Within r2SCAN meta-GGA, monoclinic La2Ag3Al (Cm, #8) is found to have a formation energy from the elements of -0.36 eV per atom.